LaPt6Ge3Si (P-6m2), neutral Ge vacancy, 33-atom cell, from the pure elements by r²SCAN+SOC (remark: doubtful: it includes the strain energy of another functional's geometry) -> E_form 1.13 eV
Cr3Co intermetallic (Cmcm, orthorhombic) by PET-OMat-S (machine-learned potential) -> mean atomic volume 11.4 Å^3/atom
V4AgTe8 (I-4m2) by r2SCAN meta-GGA -> density of states N(E) averaged over approximately EF ± 0.4 eV 0.485 states/eV per atom, electron spin polarization in an energy window around EF 35.48 %, largest atomic spin magnetic moment 1.934 μ_B
ordered Sn0.5Ge0.5 (Pmma, orthorhombic) by DFT-LDA -> density of states N(E) averaged over approximately EF ± 0.2 eV 0.065 states/eV per atom
Pt2Al3 intermetallic (P-3m1, trigonal), vanadium-on-Pt substitution, 1 in 18 by r2SCAN meta-GGA -> energy of substitution 3.49 eV
Ag5Cu intermetallic (Cm, monoclinic) by HSE06 hybrid DFT (remark: doubtful: it includes the strain energy of another functional's geometry) -> formation energy per atom 0.05 eV per atom
La6ZnIn5 intermetallic (Cmmm, orthorhombic) by AM05 -> density of states N(E) averaged over approximately EF ± 0.4 eV 0.788 states/eV per atom
Ca3Pd2Au7 intermetallic (C2/m, monoclinic), (100) surface, 4.5 Å film by HSE06 hybrid DFT (remark: doubtful: it includes the strain energy of another functional's geometry) -> specific surface energy 0.85 J m-2
magnesium silver titanium sulfide (MgAg2TiS4) (I-4, tetragonal), P(S) defect, 1 in 16 by SevenNet-0 (machine-learned potential) -> energy of substitution 1.67 eV
lanthanum palladium oxide (La2PdO2) (I4/mmm, tetragonal), (100) surface, 3.9 Å film by DFT (PBEsol) -> ionization potential 3.75 eV
ordered PdSe0.75S1.25 (P3m1, trigonal) by HSE03 -> density of states N(E) averaged over approximately EF ± 0.4 eV 0.269 states/eV per atom
sodium thallium bromide (NaTl3Br4) (Cmmm, orthorhombic) by DSH -> calculated widest gap in the density of states around EF 3.477 eV, calculated HOMO-LUMO gap 3.477 eV
NbPd2Al intermetallic (P4/mmm, tetragonal) by r2SCAN meta-GGA -> density of states N(E) averaged over approximately EF ± 0.4 eV 0.585 states/eV per atom
zirconium tungstate (P-3m1, trigonal) by r²SCAN+D3(BJ) (remark: doubtful: it relaxed to a cell whose proportions differ from the given one's by over 8%) -> electron effective mass 0.81 m₀
Li4Sr3Si2N6 (C2/m), C substituting for N (7-fold site), 1 in 18 by r2SCAN meta-GGA -> net spin magnetization integrated over the cell 1 μ_B, largest atomic spin magnetic moment 0.423 μ_B
SrCaAuAl (Amm2), neutral Ca interstitial, 24-atom cell by HISS -> density of states N(E) averaged over approximately EF ± 0.4 eV 0.445 states/eV per atom
calcium platinum copper phosphide (Ca2Pt7CuP3) (I-4m2, tetragonal), neutral V(Ca) defect, 26-atom cell by r2SCAN meta-GGA -> density of states N(E) averaged over approximately EF ± 0.4 eV 0.454 states/eV per atom
MgPb3S3Se (Cm, monoclinic) by HSE06 hybrid DFT -> calculated band gap 1.21 eV
titanium vanadium antimonide (TiV5Sb2) (P-4m2, tetragonal), neutral Sb(Ti) defect, 32-atom cell by DFT (PBEsol) -> density of states N(E) averaged over approximately EF ± 0.4 eV 0.922 states/eV per atom
copper titanium telluride (Cu2TiTe3), I(Te) defect (next to 3 Cu and 2 Ti) in a sheet, 16.7% I by PBEsol+SOC -> density of states N(E) averaged over approximately EF ± 0.4 eV 0.608 states/eV per atom
zirconium manganese iridium silicide (ZrMnIrSi) (F-43m, cubic) by HSE06 hybrid DFT -> direction-averaged hole mass mh (harmonic mean) 0.344 m₀
Pd8CuGe2 (Immm) by PET-OMat-S (machine-learned potential) -> bulk modulus B 150 GPa
YPdAl intermetallic (Pnma, orthorhombic), (001) surface, 11.5 Å film by MS1 -> workfunction 3.18 eV
Co2Ni3Cu intermetallic (P-3m1, trigonal), neutral V(Cu) defect, 36-atom cell by r2SCAN meta-GGA -> mean outward relaxation of the nearest neighbours around the defect -0.040 Å, max. displacement of host atoms 0.044 Å
rubidium oxide (RbO8) (C2/m, monoclinic), (100) surface, 14.0 Å film by DFT (PBEsol) -> density of states N(E) averaged over approximately EF ± 0.2 eV 0.418 states/eV per atom
Ba5InAl5 intermetallic (P-6m2, hexagonal), Cd(Al) defect (4-fold site), 1 in 15 by HSE03 (remark: doubtful: the cells may differ in a second way, such as a distortion that only some of them made, so their differences needn't come from the stated change) -> density of states N(E) averaged over approximately EF ± 0.4 eV 0.576 states/eV per atom
niobium iridium silicide (Nb2IrSi2) (P4/mbm, tetragonal), (100) surface, 12.2 Å film by r²SCAN+SOC -> workfunction 4.30 eV
Fe13CoIr2 (P4/mmm) by r²SCAN+rVV10 -> density of states N(E) averaged over approximately EF ± 0.4 eV 0.551 states/eV per atom, electron spin polarization in an energy window around EF -29.33 %, largest atomic spin magnetic moment 2.938 μ_B, alloy formation enthalpy from the P4/mmm parent compounds Fe13Ir3 and Fe13Co3 0.740 meV atom⁻¹
platinum ditelluride (P-3m1, trigonal), Bi(Pt) defect, 1 in 9 by r2SCAN meta-GGA -> a-axis lattice constant 4.070 Å, unit-cell parameter c 5.688 Å, ⟨dNN⟩ (dopant site, 6-fold coordination) 3.000 Å, per-atom volume change ΔV/V0 4.024 %
Y3AlN (Pm-3m), Si substituting for Al, 1 in 8 by OFR2 (remark: doubtful: it includes the strain energy of another functional's geometry) -> energy of substitution -0.03 eV
MgAuZn2 (I-4m2), (100) surface, 6.1 Å film by HSE06 hybrid DFT (remark: doubtful) -> workfunction 4.02 eV
TiMo2Si2C5 (R3m), V substituting for Ti, 1 in 4 by r²SCAN+SOC (remark: doubtful: it includes the strain energy of another functional's geometry) -> energy of substitution 0.36 eV